{"formula": "Zn4SeTe2S", "sg": "P1", "xc": "HSE06", "calculated band gap [eV]": 1.9}
{"formula": "Hf3Si", "sg": "No. 221", "case": "(111) surface plane, 7.3 Å slab", "xc": "HSE06", "calculated band gap [eV]": 0.0}